Simulation summary

At the PBEsol ΔSCF on r²SCAN+rVV10 geometries level, a surface Hf atom (bonded to 6 O, and to N of the adsorbate; 0.9 Å below the adsorbate-free surface's top heavy atom) beside the adsorbed product of the step O-H* + Hf(NEtMe)4 → O-Hf(NEtMe)3* + HNEtMe on hydroxylated monoclinic HfO2(001), with 7.6 bridging OH per nm² (coverage 0.95 per nm²) (remark: its lab check passed, but had no case like this; its calibration, in a metal, may not carry over; the product may have lower forms; less sure for a transition metal in a compound) shows a core-level Hf 4f7/2 binding energy (from the vacuum level of the adsorbate-free surface, calibrated to one measured line) of 20.97 eV.